Crystal  Space group  Functional  ΔEf [eV per atom]
HfMn₄P₂  Pmn2₁  PBE  -0.71